Computed values

[VO(H$_{2}$O$_{2}$)(O$_{2}$)$_{2}$]− in water, roughly pentagonal pyramidal, singlet, ligand bound by 4 O and 1 OH, protonated at O and coordinated O; ligand, in any protonation state: peroxide | ωB97M-V/SMD//B3LYP-D4 with no outer waters | HOMO energy: -9.058 eV | LUMO energy (may be a diffuse state): 0.555 eV | continuum solvation energy: -296.4 kJ mol⁻¹ | molecular dipole moment referenced to the center of mass: 7.82 D
[Fe(C$_{6}$H$_{5}$O$_{2}$)(H$_{2}$O)$_{4}$]²⁺ in aqueous solution, octahedral, sextet, ligand bound by 1 phenolic O and 1 phenolic OH, protonated at coordinated phenolic O; ligand, in any protonation state: catecholate | ωB97M-V/SMD//B3LYP-D4 with no outer waters (remark: a ligand is largely a radical, so the oxidation state is only formal) | HOMO energy: -8.714 eV | LUMO energy (may be a diffuse state): -2.394 eV | continuum solvation energy: -823.9 kJ mol⁻¹ | molecular dipole moment referenced to the center of mass: 12.86 D
aqueous [ReO4]⁻, tetrahedral, singlet | ωB97M-V/SMD//B3LYP-D4 with no outer waters | HOMO energy: -10.834 eV | LUMO energy (may be a diffuse state): 0.705 eV | continuum solvation energy: -248.2 kJ mol⁻¹ | molecular dipole moment referenced to the center of mass: 0.00 D
aqueous [Pt(C3H4N2)(H2O)3]²⁺, square planar, singlet, ligand bound by 1 ring N, protonated at ring N; ligand, in any protonation state: pyrazole | ωB97M-V/SMD//B3LYP-D4 with no outer waters | HOMO energy: -9.772 eV | LUMO energy (may be a diffuse state): 0.220 eV | continuum solvation energy: -878.0 kJ mol⁻¹ | molecular dipole moment referenced to the center of mass: 7.11 D
aqueous [Sn(NH3)(OH)(H2O)3]⁺, roughly square pyramidal, singlet | ωB97M-V/SMD//B3LYP-D4 with no outer waters | HOMO energy: -9.236 eV | LUMO energy (may be a diffuse state): 0.662 eV | continuum solvation energy: -312.0 kJ mol⁻¹ | molecular dipole moment referenced to the center of mass: 5.28 D
aqueous-phase [MoOF(OH)$_{2}$(H$_{2}$O)$_{2}$], distorted octahedral geometry, doublet spin state | ωB97M-V/SMD//B3LYP-D4 with no outer waters | HOMO energy: -8.904 eV | LUMO energy (may be a diffuse state): 0.160 eV | continuum solvation energy: -158.9 kJ mol⁻¹ | dipole moment: 11.26 D
aqueous [Ni(C2H2O2S)(H2O)4], octahedral, triplet, ligand bound by 1 carboxyl O and 1 thiol S; ligand, in any protonation state: thioglycolate | ωB97M-V/SMD//B3LYP-D4 with no outer waters | HOMO energy: -7.854 eV | LUMO energy (may be a diffuse state): 0.527 eV | continuum solvation energy: -237.9 kJ mol⁻¹ | dipole moment: 20.33 D
[ScCl(OH)(H$_{2}$O)$_{4}$]⁺(aq), oct., spin mult. 1 | ωB97M-V/SMD//B3LYP-D4 with no outer waters | HOMO energy: -10.415 eV | LUMO energy (may be a diffuse state): 0.378 eV | continuum solvation energy: -430.5 kJ mol⁻¹ | molecular dipole moment referenced to the center of mass: 19.14 D
C$_{6}$H$_{7}$NO$_{6}$²⁻ in water, singlet, protonated at amine N; ligand, in any protonation state: nitrilotriacetate | ωB97M-V/SMD//B3LYP-D4 with no outer waters | HOMO energy: -9.817 eV | LUMO energy (may be a diffuse state): 1.004 eV | continuum solvation energy: -800.9 kJ mol⁻¹ | molecular dipole moment referenced to the center of mass: 11.17 D
C$_{2}$H$_{4}$O$_{3}$(aq), singlet, protonated at alcohol O and carboxyl O; ligand, in any protonation state: glycolate | ωB97M-V/SMD//B3LYP-D4 with no outer waters | HOMO energy: -10.455 eV | LUMO energy (may be a diffuse state): 0.948 eV | continuum solvation energy: -55.4 kJ mol⁻¹ | dipole moment: 5.84 D
aqueous C4H3O5³⁻, singlet; ligand, in any protonation state: L-malate | ωB97M-V/SMD//B3LYP-D4 with no outer waters | HOMO energy: -7.855 eV | LUMO energy (may be a diffuse state): 1.243 eV | continuum solvation energy: -1872.7 kJ mol⁻¹ | molecular dipole moment referenced to the center of mass: 4.32 D
[Mn(H$_{2}$O)$_{6}$]²⁺ in aqueous solution, octahedral, S = 5/2 | ωB97M-V/SMD//B3LYP-D4 with no outer waters | HOMO energy: -10.016 eV | LUMO energy (may be a diffuse state): 0.285 eV | continuum solvation energy: -900.8 kJ mol⁻¹ | molecular dipole moment referenced to the center of mass: 3.40 D
[Cd(NO$_{3}$)(H$_{2}$O)$_{5}$]⁺(aq), distorted pentagonal bipyramidal, singlet, ligand bound by 2 O; ligand, in any protonation state: nitrate | ωB97M-V/SMD//B3LYP-D4 with no outer waters | HOMO energy: -10.408 eV | LUMO energy (may be a diffuse state): 0.318 eV | continuum solvation energy: -412.4 kJ mol⁻¹ | molecular dipole moment referenced to the center of mass: 18.38 D
[Te(C$_{3}$H$_{2}$O$_{4}$)(OH)$_{5}$]− in water, octahedral, singlet, ligand bound by 1 carboxyl O; ligand, in any protonation state: malonate | ωB97M-V/SMD//B3LYP-D4 with no outer waters | HOMO energy: -9.853 eV | LUMO energy (may be a diffuse state): -0.581 eV | continuum solvation energy: -302.6 kJ mol⁻¹ | molecular dipole moment referenced to the center of mass: 17.71 D
aqueous-phase [VO(HO$_{2}$)(O$_{2}$)(H$_{2}$O)], roughly pentagonal pyramidal, singlet, ligand bound by 3 O and 1 OH, protonated at coordinated O; ligand, in any protonation state: peroxide | ωB97M-V/SMD//B3LYP-D4 with no outer waters | HOMO energy: -9.728 eV | LUMO energy (may be a diffuse state): 0.014 eV | continuum solvation energy: -114.4 kJ mol⁻¹ | dipole moment: 7.18 D
aqueous-phase [Co(C$_{2}$H$_{2}$O$_{2}$S)(H$_{2}$O)$_{4}$], octahedral, quartet, ligand bound by 1 carboxyl O and 1 thiol S; ligand, in any protonation state: thioglycolate | ωB97M-V/SMD//B3LYP-D4 with no outer waters | HOMO energy: -7.917 eV | LUMO energy (may be a diffuse state): 0.532 eV | continuum solvation energy: -234.0 kJ mol⁻¹ | dipole moment: 20.38 D
aqueous-phase [Ce(HO$_{2}$)$_{2}$(OH)(H$_{2}$O)$_{4}$], roughly square antiprismatic, doublet, ligand bound by 2 O and 1 OH, protonated at O and coordinated O; ligand, in any protonation state: peroxide | ωB97M-V/SMD//B3LYP-D4 with no outer waters | HOMO energy: -7.831 eV | LUMO energy (may be a diffuse state): 0.461 eV | continuum solvation energy: -299.7 kJ mol⁻¹ | dipole moment: 19.33 D
aqueous [Ge(HO2)2(OH)2(H2O)], trigonal bipyramidal, singlet, ligand bound by 2 O, protonated at O ×2; ligand, in any protonation state: peroxide | ωB97M-V/SMD//B3LYP-D4 with no outer waters | HOMO energy: -10.326 eV | LUMO energy (may be a diffuse state): 0.588 eV | continuum solvation energy: -118.5 kJ mol⁻¹ | dipole moment: 8.75 D
[HfF$_{3}$(H$_{2}$O)$_{5}$]⁺(aq), triangular dodecahedral, 2S+1 = 1 | ωB97M-V/SMD//B3LYP-D4 with no outer waters (remark: a structure keeps a stray imaginary mode) | HOMO energy: -12.275 eV | LUMO energy (may be a diffuse state): 0.515 eV | continuum solvation energy: -367.4 kJ mol⁻¹ | molecular dipole moment referenced to the center of mass: 8.19 D
aqueous [Cu(HO2)3(H2O)]⁻, square planar, doublet, ligand bound by 3 O, protonated at O ×3; ligand, in any protonation state: peroxide | ωB97M-V/SMD//B3LYP-D4 with no outer waters | HOMO energy: -8.631 eV | LUMO energy (may be a diffuse state): 0.260 eV | continuum solvation energy: -337.9 kJ mol⁻¹ | molecular dipole moment referenced to the center of mass: 11.19 D
aqueous [Cu(C2O4)(OH)(H2O)2]⁻, square pyramidal, doublet, ligand bound by 2 carboxyl O; ligand, in any protonation state: oxalate | ωB97M-V/SMD//B3LYP-D4 with no outer waters | HOMO energy: -9.505 eV | LUMO energy (may be a diffuse state): 0.045 eV | continuum solvation energy: -390.0 kJ mol⁻¹ | molecular dipole moment referenced to the center of mass: 18.72 D
[CoF$_{3}$(OH)]²⁻(aq), tetrahedral, quartet | ωB97M-V/SMD//B3LYP-D4 with no outer waters | HOMO energy: -8.503 eV | LUMO energy (may be a diffuse state): 1.006 eV | continuum solvation energy: -903.9 kJ mol⁻¹ | molecular dipole moment referenced to the center of mass: 2.49 D
[Ni(C$_{2}$H$_{3}$N)(H$_{2}$O)$_{5}$]²⁺ in aqueous solution, octahedral, triplet, ligand bound by 1 N; ligand, in any protonation state: acetonitrile | ωB97M-V/SMD//B3LYP-D4 with no outer waters | HOMO energy: -11.415 eV | LUMO energy (may be a diffuse state): 0.370 eV | continuum solvation energy: -836.1 kJ mol⁻¹ | molecular dipole moment referenced to the center of mass: 4.41 D
[In(H$_{2}$P$_{2}$O$_{7}$)(H$_{2}$O)$_{5}$]⁺(aq), octahedral, singlet, ligand bound by 1 phosphoryl O, protonated at phosphoryl O ×2; ligand, in any protonation state: pyrophosphate | ωB97M-V/SMD//B3LYP-D4 with no outer waters | HOMO energy: -10.852 eV | LUMO energy (may be a diffuse state): 0.010 eV | continuum solvation energy: -647.5 kJ mol⁻¹ | molecular dipole moment referenced to the center of mass: 34.51 D
[Ni(H$_{3}$SiO$_{4}$)(H$_{2}$O)$_{5}$]⁺(aq), octahedral, triplet, ligand bound by 1 O, protonated at O ×3; ligand, in any protonation state: silicate | ωB97M-V/SMD//B3LYP-D4 with no outer waters | HOMO energy: -10.154 eV | LUMO energy (may be a diffuse state): 0.404 eV | continuum solvation energy: -352.5 kJ mol⁻¹ | molecular dipole moment referenced to the center of mass: 12.05 D
[Sc(C$_{3}$H$_{2}$O$_{4}$)(H$_{2}$O)$_{4}$]⁺(aq), octahedral, singlet, ligand bound by 2 carboxyl O; ligand, in any protonation state: malonate | ωB97M-V/SMD//B3LYP-D4 with no outer waters | HOMO energy: -10.144 eV | LUMO energy (may be a diffuse state): 0.402 eV | continuum solvation energy: -525.2 kJ mol⁻¹ | molecular dipole moment referenced to the center of mass: 27.11 D
aqueous [CrF2(OH)3(H2O)]²⁻, octahedral, quartet | ωB97M-V/SMD//B3LYP-D4 with no outer waters | HOMO energy: -8.640 eV | LUMO energy (may be a diffuse state): 0.855 eV | continuum solvation energy: -989.9 kJ mol⁻¹ | molecular dipole moment referenced to the center of mass: 8.45 D
aqueous-phase [FeCl$_{3}$(H$_{2}$O)$_{3}$], distorted octahedral, sextet | ωB97M-V/SMD//B3LYP-D4 with no outer waters | HOMO energy: -10.016 eV | LUMO energy (may be a diffuse state): -1.433 eV | continuum solvation energy: -152.9 kJ mol⁻¹ | dipole moment: 15.12 D
aqueous-phase [Ni(NO$_{3}$)$_{2}$(H$_{2}$O)$_{4}$], octahedral, triplet, ligand bound by 2 O; ligand, in any protonation state: nitrate | ωB97M-V/SMD//B3LYP-D4 with no outer waters | HOMO energy: -10.284 eV | LUMO energy (may be a diffuse state): 0.576 eV | continuum solvation energy: -187.0 kJ mol⁻¹ | dipole moment: 17.97 D
[In(C$_{6}$H$_{5}$O)(H$_{2}$O)$_{5}$]²⁺ in aqueous solution, octahedral, singlet, ligand bound by 1 phenolic O; ligand, in any protonation state: phenolate | ωB97M-V/SMD//B3LYP-D4 with no outer waters | HOMO energy: -8.506 eV | LUMO energy (may be a diffuse state): -0.049 eV | continuum solvation energy: -968.4 kJ mol⁻¹ | molecular dipole moment referenced to the center of mass: 17.13 D
[Zn(CH$_{2}$N$_{5}$)(H$_{2}$O)$_{5}$]⁺(aq), octahedral, singlet, ligand bound by 1 ring N; ligand, in any protonation state: 5-aminotetrazolate | ωB97M-V/SMD//B3LYP-D4 with no outer waters | HOMO energy: -9.413 eV | LUMO energy (may be a diffuse state): 0.454 eV | continuum solvation energy: -383.2 kJ mol⁻¹ | molecular dipole moment referenced to the center of mass: 15.72 D
[In(CH$_{5}$N)(H$_{2}$O)$_{5}$]3+ cation in aqueous media, octahedral, singlet, ligand bound by 1 amine N; ligand, in any protonation state: methylamine | ωB97M-V/SMD//B3LYP-D4 with no outer waters | HOMO energy: -11.830 eV | LUMO energy (may be a diffuse state): -0.157 eV | continuum solvation energy: -1893.9 kJ mol⁻¹ | molecular dipole moment referenced to the center of mass: 5.00 D